DFT results

At the DFT (r2SCAN) level, Pb3Th2Si3O13 (P63) shows a formation energy from the elements of -2.81 eV per atom.

According to DFT (r2SCAN), trigonal Sr8YNi (#164) has a formation energy from the elements of -0.06 eV per atom.

According to the RPA on formation and cohesion (on PBEsol's orbitals), rhombohedral ZrPd3 (#166) has a cohesive energy in the random-phase approximation of 5.02 eV per atom.

At the HSEsol level, monoclinic Ag2ZrS3 (#12) shows a magnetization M of 0.00 μ_B/atom.